Computed values

| Compound | Case | Method | Remark | (+3/+1) thermodynamic transition level above the valence band edge [eV] | (+3/+1) thermodynamic transition level below the conduction band edge [eV] | (+1/0) thermodynamic transition level above the valence band edge [eV] | (+1/0) thermodynamic transition level below the conduction band edge [eV] |
|---|---|---|---|---|---|---|---|
| tetragonal perovskite TiBaO3 | Co substitutional on Ba (CoBa) | hybrid DFT (HSE06) | further charges may be stable; By its imaginary polar vibration the perfect crystal would distort at 0 K, and these numbers are for the undistorted form | 0.10 | 3.25 | 1.48 | 1.87 |